With HSE06 on r2SCAN geometries, we obtain for the basal 90° Shockley partial in hexagonal indium nitride [P63mc] (Burgers vector 1/3⟨1-100⟩, line along ⟨11-20⟩, glide plane (0001), lowest core structure found, dipole array with cores 12 Å apart) (remark: not checked against measurements; the cell has little or no gap, so it may not be converged; a split core, whose energy depends on the cell; an electronic state is unsure) a total energy per unit length of dislocation line, E_core + Eel + ESF, In/N core average of 0.779 eV/Å. Calculations on the reaction cyclo[CH(SiCl)CHCHCHCH]* → cyclo[CH(Si)CHCHCHCH]* + Cl* on Si/Ti-terminated C54-TiSi2(131) (axes a < b < c) with harmonic transition-state theory on RPBE//rev-vdW-DF2 (remark: the barrier may be too low, as DFT didn't follow the whole path) yield a log10 of the forward rate constant in s⁻¹ at 200 °C of 8.8, a log10 of the forward rate constant in s⁻¹ at 300 °C of 9.5, a log10 of the forward rate constant in s⁻¹ at 400 °C of 9.9 and a log10 kb (s⁻¹ per site, unit coverages) at 300 °C of -3.3. Calculations on interfacial Co in the Ir(111)/Ti-TiN(111) coincidence interface (Ti-terminated TiN) (one solute atom per 1.02 nm², matched at 16:13 surface cells, rotated by 13.9°, TiN strained by 0.8% and 0.8%) with r²SCAN (remark: this method missed its lab check; an idealized interface, with no sites tried inside the TiN; the conductor would break within itself first) yield a free-surface minus interface segregation energy per solute atom (Rice-Wang, negative = embrittling), with the solute on the Ir fracture surface of -0.20 eV and a Δ(2γ_int), solute on the Ir fracture surface of -0.03 J m-2. With RPBE + transition-state theory with r2SCAN vibrations, we obtain for an Ru adatom on the (10-12) surface of hcp Ru (ideal cut, lowest-energy termination) (remark: the same calculation in r2SCAN missed its lab check; uses lower magnetic states in which it wasn't relaxed) a log10 of the single-defect diffusivity in the [010] direction in cm² s⁻¹ at 300 °C of -10.8, a common logarithm of the surface mass-transport product δD (cm³/s) for diffusion along [010] at 100 °C of -27.2, a common logarithm of the surface mass-transport product δD (cm³/s) for diffusion along [010] at 300 °C of -21.2 and a common logarithm of the surface mass-transport product δD (cm³/s) for diffusion along [010] at 400 °C of -19.6. Calculations on a single Cu adatom on Pd(100) with GGA-PBEsol yield an adatom–surface-atom exchange energy of 0.215 eV. Calculations on Re at the Σ11 (332)[1-10] symmetric tilt grain boundary in bcc Mo (most stable site, one solute atom per 0.93 nm²) with r²SCAN yield a smallest Re-Mo spacing around the Re solute of 2.53 Å, a QTAIM charge of the Re solute of -0.84 e and a Voronoi cell volume of the Re solute of 15.4 Å3. With r²SCAN, we obtain for C_O in monoclinic gallium(III) oxide (on the 4i site with 3 Ga neighbours at a mean 1.87 Å) a N_unpaired (q = +4) of 0.0, a N_unpaired (q = +3) of 1, a N_unpaired (q = +2) of 0.0, a N_unpaired (q = +1) of 1, a N_unpaired (q = 0) of 0.0 and a N_unpaired (q = -1) of 1. Calculations on the reaction O-H* + HfCp(NMe2)3 → O-Hf(C5H5)(NMe2)2* + HNMe2 (HfCp(NMe2)3 = (cyclopentadienyl)tris(dimethylamido)hafnium) at a full inhibitor layer of methanethiol (bound by MeSH + OH* → CH3S* + H2O; 3.3 per nm²) on a-HfO2 with a surface OH coverage of 6.7 per nm² (1.19 nm² cell) with rev-vdW-DF2//r2SCAN+rVV10 (remark: not checked against measurements; a spectator ligand has slipped on or left its metal; one patch of a glass that a learned potential made; the top may be a constrained point on the way into the layer) yield an ETS relative to the separated reactants of 0.93 eV, an activation energy Ea referenced to the adsorbed state of 1.81 eV and an inhibitor-induced shift in transition-state energy (inhibited minus uninhibited surface, each at its best site) of 2.33 eV. With r²SCAN, we obtain for Se_Si in diamond cubic silicon [Fd-3m] (charge +1, 1 unpaired electron) a shortest Se–Si interatomic distance of 2.51 Å, a radial force constant of the shortest Se–Si pair of 2.8 eV/Å², a selenium–silicon separation for the 2nd through 4th closest neighboring silicon atoms of 2.54 Å and a Se–Si stretching force constant for the 2nd to 4th nearest Si atoms of 1.6 eV/Å². Calculations on the initial uptake of MoCl5 after the inhibitor 1,3-dimethylimidazol-2-ylidene (100 Pa; a layer with a one-molecule gap in each cell wherever it stays) on adsorbate-free W(110) against non-crystalline Si3N4 with 4.3 NH2 and 4.3 NH per square nanometre (precursor at 10 Pa) with transition-state theory on rev-vdW-DF2//r2SCAN+rVV10 (no better than guessing on published processes) (remark: this method missed its lab check on sticking probabilities; first steps on ideal surfaces, not a film's selectivity; one patch of a glass that a learned potential made; the slab has a lower form; this approach missed its lab check on selectivity; uptake on Si3N4 may be too high; uptake on W(110) may be too high) yield a log10 of the ratio of the uptake rate on W(110) to that on Si3N4 at 250 °C of 0.0 and a log10 of the ratio of the uptake rate on W(110) to that on Si3N4 at 400 °C of 0.5. With r2SCAN on r2SCAN+rVV10 geometries, we obtain for 2H-MoSe2 (P63/mmc) doped on the Mo site to V/(V + Mo) = 12.5% (2.0×10²¹ cm⁻³) (bulk layered crystal, periodic array of neutral dopants, at the undoped r2SCAN+rVV10 lattice, no spin-orbit coupling) (remark: not checked against measurements) a total magnetic moment per dopant of 0.55 μ_B, a μ(V) of 0.44 μ_B and a magnetic moment μNN on the neighbors of V of -0.08 μ_B. Calculations on Si on Se's site in free-standing monolayer InSe with dielectric-dependent range-separated hybrid r2SCAN (remark: such values missed their lab check) yield an E(-1/-2) - E_VBM of 3.20 eV, an E_CBM - E(-1/-2) of -0.02 eV and an ε(-1/-2) − E_vac of -3.75 eV. Calculations on gaseous TaCl5(NHMe2)⁻ (doublet, anion of: pentachloro(dimethylamine)tantalum) with ωB97X-D3(BJ) yield a θ_max(Cl–Ta–N) of 173 deg. Calculations on the Σ5 (001) twist grain boundary in rock-salt TiC with RPBE (remark: not checked against measurements) yield a GB energy of 1.664 J m-2. With ωB97M-V//ωB97X-D3(BJ), we obtain for the gas-phase dissociative electron attachment e⁻ + Hf(NH2)2(NMe2) → Hf(NH2)(NMe2)⁻ + NH2 (remark: not checked against measurements) a 0 K thermochemical limit for the reaction of 4.24 eV. With transition-state theory on HSE06-D3(BJ)//r2SCAN+rVV10, we obtain for the reaction O-[C6H15Si]* + MoCl5 → O-MoCl4* + [C6H15Si]Cl at a full inhibitor layer of (tert-butyl)(dimethylamino)dimethylsilane (bound by SiMe2(tBu)(NMe2) + H* → SiC6H15* + C2H7N; 2.1 per nm²), less one molecule per cell, on amorphous SiO2 with 4.1 OH per nm² (1.45 nm² cell, gas at 10 Pa) (remark: not checked against measurements; one patch of a glass that a learned potential made; the slab has a lower form; with estimated vibrations) a log k (base 10, k in s⁻¹) for the surface reaction from the adsorbed state at 400 °C of -1.9. With r2SCAN+rVV10, we obtain for a freestanding (100)-oriented ZrO2 thin film 6 cation layers thick, cut from the ferroelectric orthorhombic Pca2_1 phase (polar axis c, with 2 NH3 taken up on each face per 26 Å² cell) (remark: not checked against measurements) a mean effective coordination number CN_eff for cation plane 1 from the top surface and its counterpart from the bottom surface of 5.4, a mean effective coordination number CN_eff for cation plane 2 from the top surface and its counterpart from the bottom surface of 6.1 and a mean effective coordination number CN_eff for cation plane 3 from the top surface and its counterpart from the bottom surface of 6.5. Calculations on the transition state of the gas-phase silylation Ir(EtCp)(cod) + SiH4 → Ir(SiH3)(cod) + EtCpH (singlet path, step 2 of 2; EtCpH: 1-ethylcyclopentadiene, cod: 1,5-cyclooctadiene) with ωB97X-D3(BJ) yield an interatomic distance R(Ir-C) for the bond cleaved during the reaction of 2.09 Å, a Mayer bond order (MBO) of the Ir–C bond cleaved during the reaction of 1.62, an interatomic distance R(H-Si) for the bond cleaved during the reaction of 2.61 Å, a Mayer bond order (MBO) of the H–Si bond cleaved during the reaction of 0.10, an Ir–Si distance (bond formed in the reaction) of 2.40 Å and a Mayer bond order of the new Ir–Si bond made by the reaction of 0.83. Calculations on an R-type BN homobilayer with Ab Bc stacking (under a vertical pressure of 8 GPa, sites lettered from the bottom, anions in capitals) with rev-vdW-DF2 with spin-orbit coupling (remark: not checked against measurements) yield a K-point valence band edge referenced to the upper vacuum level of -5.794 eV, a VBM weight on layer 1 from the bottom of 100 %, a VBM weight on layer 2 from the bottom of 0.00 %, a vacuum-aligned CBM at M (top-side vacuum reference) of -1.496 eV, a layer-resolved CBM weight (layer 1, numbered bottom to top) of 28 % and a layer-resolved CBM weight (layer 2, numbered bottom to top) of 72 %. With scalar-relativistic r2SCAN, we obtain for a single gas-phase pair of neutral Cl and Ni atoms (lowest electronic state found) an energy separation of the two lowest-lying electronic configurations found at an internuclear distance of 1.4 Å of 0.92 eV, an energy separation of the two lowest-lying electronic configurations found at an internuclear distance of 1.5 Å of 0.57 eV, an energy separation of the two lowest-lying electronic configurations found at an internuclear distance of 1.6 Å of 0.32 eV and an energy separation of the two lowest-lying electronic configurations found at an internuclear distance of 1.8 Å of 0.06 eV. Calculations on the Al_Si-C_N complex in beta-silicon nitride (charge +1, spin 1/2, on the N site with 3 Si at a mean 1.73 Å, about C1 symmetry, nucleus: Al with 3 N at 1.78 to 1.79 Å and 1 C at 2.26 Å, part of the defect, 2.26 Å from the atom with the most spin) with PBEsol on HSE06 geometries (remark: the isotropic part lacks core polarization) yield an isotropic hyperfine parameter a for ²⁷Al of 20.6 MHz and a ²⁷Al anisotropic hyperfine constant b (A∥ = a + 2b) of 8.12 MHz. With DD-PBE0 on HSE06 geometries, we obtain for N on O's site next to N on O's site in bixbyite In2O3 [Ia-3] (charge +1, spin 1/2, about C2 symmetry) a combined contribution of all indium atoms to the net spin magnetisation of 0.03 electrons, a combined contribution of all nitrogen atoms to the net spin magnetisation of 0.88 electrons and a combined contribution of all oxygen atoms to the net spin magnetisation of 0.09 electrons. With HSE06 (relaxed in HSE06), we obtain for fluorine interstitial defect in amorphous In-Ga-Zn oxide of metal composition In:Ga:Zn = 5:1:3 (at a site where it rests at charge -1 as a fluoride ion, with F bonded to In at 2.16 Å, In at 2.16 Å, In at 2.40 Å, Fermi level at the conduction band minimum, against ½F2) (remark: a learned potential made the glass; not checked against measurements; one site in one model; includes a lasting rearrangement of the glass) an E_form, charge state -1 of -2.60 eV. With LAK, we obtain for rock-salt tin monophosphide (r2SCAN structure) a product of bulk resistivity and electron mean free path, ρ₀λ, for constant mean free path of 9.38 ×10⁻¹⁶ Ω m². With PBEsol on r2SCAN geometries, we obtain for Ag_i in amorphous SiO2 (charge 0, mean over cells' lowest sites) (remark: not checked against measurements; a learned potential made the glass) a solution energy referenced to bulk Ag of 2.96 eV and a solution energy relative to a free Ag atom of -0.13 eV. With PBEsol on HSE06 geometries, we obtain for the Ge_Al-V_O complex in alpha-aluminum oxide [R-3c] (charge -2, spin 1/2, about C1 symmetry, nucleus: Al with 5 O at 1.84 to 2.03 Å, 2.68 Å from the atom with the most spin) (remark: the isotropic part lacks core polarization) an isotropic hyperfine parameter a for ²⁷Al of 83.6 MHz and a ²⁷Al anisotropic hyperfine constant b (A∥ = a + 2b) of 5.81 MHz. Calculations on B2 CdY (r2SCAN structure) with r2SCAN + SOC yield a product of bulk resistivity and electron mean free path, ρ₀λ, for constant mean free path of 13.2 ×10⁻¹⁶ Ω m². Calculations on gas-phase negative ion formation via e⁻ + WF2Cl3 → WF2Cl2⁻ + Cl with B2GP-PLYP-D3(BJ)//ωB97X-D3(BJ) (remark: not checked against measurements) yield a 0 K thermochemical limit for the reaction of 0.90 eV. With r²SCAN, we obtain for N_O in monoclinic IGZO [P2/m] (with its cations ordered, on the O site with 3 In + 1 Zn neighbours at a mean 2.12 Å, net spin 0 μB at charge +5 and 1 μB at charge +4) (remark: it has rearranged away from the named sites; a lower electronic state was found; an unsure charge correction; one charge would lose its carrier to a band; such energies were too low in their lab check) a vertical photoluminescence energy for electron capture at charge +5 of 1.14 eV and an optical ionization energy (vertical) for hole detrapping from charge +5 of 0.65 eV. Calculations on the aqueous conversion of [Hf(HO2)2(O2)(OH)2]²⁻ (distorted pentagonal bipyramidal, singlet, ligand bound by 4 O and 1 OH, protonated at O and coordinated O) to [Hf(HO2)(O2)2(OH)]²⁻ (pentagonal bipyramidal, singlet, ligand bound by 5 O and 1 OH, protonated at coordinated O) (balanced by liquid water; ligand, in any protonation state: peroxide) with PBE0-D3(BJ)/SMD//B3LYP-D4 with no outer waters (remark: not checked against measurements) yield a standard free energy change ΔG° at 25 °C of -3.9 kJ/mol. With transition-state theory on r2SCAN+rVV10, we obtain for an individual Ir adatom on Ir(111) with a 25% monolayer coverage of N (remark: not checked against measurements; the search for paths was incomplete; a lower route may have been missed; the added element's arrangement is assumed) a Γ_hop per path in the easiest direction at 25 °C of 0.0031 s⁻¹, a Γ_hop per path in the easiest direction at 100 °C of 3.3 s⁻¹, a Γ_hop per path in the easiest direction at 250 °C of 9200 s⁻¹ and a Γ_hop per path in the easiest direction at 400 °C of 750000 s⁻¹. With r2SCAN+rVV10, we obtain for tetragonal (P42/nmc) HfO2 doped with 6.25 at.% Si (cation basis) (clamped to the polar phase's (001) plane at 0% biaxial strain, in its own lowest orientation, one quasi-random Hf30Si2O64 cell) (remark: this method missed its lab check; the tetragonal cell is distorted, and is tetragonal only on average) a mean static dielectric constant at fixed strain of 28.0, a clamped static out-of-plane κ for a fourfold axis lying in the film plane of 32.4, a lowest principal low-frequency permittivity at constant strain, electronic plus ionic of 18.5, an intermediate principal component of the static permittivity tensor (clamped) of 31.0 and a largest principal static dielectric constant at fixed strain of 34.6.